| formula | case | theory | remark | result |
|---|---|---|---|---|
| extra H atom at an interstitial site near the amorphous Al2O3/amorphous In3GaZn2O8 interface | amorphous Al2O3 layer, 5.8 Å away from interface 1, bonded to 1 oxygen when the charge is +1 and to 2 aluminum when it is -1 | DFT (r2SCAN) | one site in one model; one charge is only metastable; its depth differs with its charge; the same calculation in HSE06 missed its lab check | Fermi level above the amorphous In3GaZn2O8 VBM at which charge states +1 and 0 have equal formation energy 4.12 eV; Fermi level above the amorphous In3GaZn2O8 VBM at which charge states +1 and -1 have equal formation energy 2.61 eV |
| N replacing O near the interface of an amorphous HfO2 layer on amorphous In3GaZn2O8 | 6.4 Å deep in a-In3GaZn2O8, measured from interface 1 | HISS | one site in one model; includes a wider rearrangement of the stack; the same calculation in HSE06 missed its lab check | Fermi level above the amorphous In3GaZn2O8 VBM at which charge states +3 and +2 have equal formation energy 1.57 eV |